r2SCAN run on zinc in place of an niobium atom in amorphous Ni60Nb40, arithmetic mean over sites (remark: not checked against measurements; a learned potential made the glass; only 2 sites gave a value; sites were chosen for an easy hop of the host's atom) finished: E_b(solute–V_Nb), neighbouring pair, positive for attraction = -0.13 eV, jump barrier into an adjacent niobium vacancy = 0.40 eV
RPBE on r2SCAN geometries run on titanium in place of an niobium atom in amorphous Ni60Nb40, arithmetic mean over sites (remark: not checked against measurements; a learned potential made the glass; only 2 sites gave a value; sites were chosen for an easy hop of the host's atom) finished: E_b(solute–V_Nb), neighbouring pair, positive for attraction = 0.01 eV, jump barrier into an adjacent niobium vacancy = 0.58 eV